orthorhombic Sc2TeSe2 (Immm), Te vacancy defect, optimal growth conditions for forming the defect by r2SCAN+rVV10 with HSE06 band edges (remark: further charges may be stable) → energy of defect formation with the Fermi level at the gap centre 1.60 eV
KLaTiO4 (P4/nmm), (001) surface, ending in K over O by DFT (r2SCAN) → out-of-plane displacement of outer potassium atoms (positive away from the slab centre) -0.01 Å
Cu2NiF5 (Cmcm) by DFT (r2SCAN) → atomic volume 12.8 Å³ per atom
monoclinic Bi2Sr2O2Se3 (C2/m), Se vacancy defect, Wyckoff position 4i (0.37, 0, 0.29) by r2SCAN with HSE06 band edges (remark: further charges may be stable) → 300 K emission peak width (FWHM) for capture of a CBM electron by the +2 charge state 0.33 eV
Ba4Pt (P2/m), (001) surface, ending in Ba over Ba and Pt by r2SCAN+rVV10 → average surface stress (fxx + fyy)/2 (positive in tension) -0.2 N/m
chalcopyrite GaCuS2, (110) surface plane, GaCuS2-terminated, with GaCuS2 beneath by DFT (r2SCAN) → calculated surface band gap 1.25 eV
6H-ZnS (P6_3mc), (10-10) surface plane, ZnS-terminated, with ZnS beneath by DFT (r2SCAN) → occupied surface-state energy relative to the VBM 2.24 eV, E_CBM − ESS (lowest unoccupied surface state) 0.10 eV, average surface stress (fxx + fyy)/2 (positive in tension) -0.1 N/m
monoclinic BaAs2O6 (C2/c), (010) surface plane, terminated by 2 O, with As beneath, from the bulk band edges by hybrid DFT (HSE06) → VBM depth below vacuum 9.12 eV
Ca2Sb2S5 (P21/c), (10-1) surface, ending in Sb2S over S, from the bulk band edges by r2SCAN+rVV10 → VBM depth below vacuum 5.53 eV
hexagonal Y3NaSiS7 (P6_3), (10-10) surface plane, terminated by a half-occupied layer of Na, with S beneath by DFT (r2SCAN) → surface energy 0.59 J m-2
hexagonal Ti5Si3C (P6_3/mcm), (0001) surface plane, Ti2C-terminated, with Ti3Si3 beneath and, on the other side, Ti3Si3-terminated, with Ti2C beneath by DFT (r2SCAN) → average surface energy 2.29 J m-2, mean direction-averaged surface stress (tensile positive) -0.1 N/m
V0.875Sn0.125O2 (Pmma), disordered solid solution by r2SCAN+U (remark: The cell didn't keep the structure that is given, since the atoms of one kind of site moved 0.20 Å together, so its values are those of a distorted form) → E_f -2.38 eV atom⁻¹
tetragonal Ti3La2Li2O10 (I4/mmm), (001) surface plane, terminated by a half-occupied layer of Li, with O beneath by DFT (r2SCAN) → average surface stress (fxx + fyy)/2 (positive in tension) -0.3 N/m
cubic AlGa7P8 (F-43m), (110) surface plane, Ga3AlP4-terminated, with Ga4P4 beneath, from the bulk band edges by hybrid DFT (HSE06) → CBM depth below vacuum 3.53 eV
cubic Sc2O3 (Ia-3), pair made of a Sc vacancy defect and Sc-site Zr by hybrid DFT (HSE06) (remark: the host may rearrange around Zr_Sc–v_Sc(+2); the host may rearrange around Zr_Sc–v_Sc(+1)) → (2+/+) charge transition level above the VBM 0.68 eV, (2+/+) charge transition level below the CBM 5.02 eV
Ag3InGa2Se6 (I-4), (105) surface, ending in Se over Ga and Se, from the bulk band edges by r2SCAN+rVV10 → VBM depth below vacuum 5.67 eV